{"compound": "Zr2B", "space_group": "C2/m", "method": "rSCAN", "remark": "doubtful: it includes the strain energy of another functional's geometry", "E_form [eV per atom]": -0.49}
{"compound": "TaMoS3Se", "space_group": "Pmc21", "method": "SevenNet-l3i5 (machine-learned potential)", "remark": "doubtful: it includes the strain energy of another functional's geometry", "E_form [eV per atom]": -0.90}